Calculated properties

## Zr3S2Se3Te, neutral Zr vacancy defect (VZr) (next to 4 S and 2 Se) in a sheet, calculated in a cell of 27 atoms
vdW-DF-C09 results
calculated widest gap near the Fermi level: 0.845 eV
calculated gap between filled and empty levels: 0.845 eV

## Si7C4Ge3 (R3)
r2SCAN results
calculated widest gap near the Fermi level: 0.849 eV
calculated gap between filled and empty levels: 0.849 eV